First-principles data

(101)-oriented alpha-cristobalite SiO₂ with 4.9 Q3 Si-OH surface sites per nm², gain peak (mostly the bend of OH bonded to Hf and Si) in the infrared difference spectrum (after less before, reacting groups only, field normal to the surface, 20 cm-1 line width) of the step O-HfCl3* + H → O-HfCl2* + HCl (earlier: HfCl4 binds at O-H and loses Cl as HCl), 1.6 nm² supercell | r²SCAN+rVV10 (remark: not checked against measurements; the product may have lower forms) | ΔIIR gained per cell (equal-height single line) 120 km/mol